Computed values

Formula, Symmetry, Functional, Lattice parameter a [Å], Lattice parameter b [Å], Unit-cell edge length c [Å], ρ_calc [g/cm^3], Mean nearest-neighbour (NN) spacing [Å], Conventional-cell β [°]
In3Cu5O4, "Cm, #8", DFT (r2SCAN), 5.933, 6.220, 10.30, 6.348, 1.923, 90.71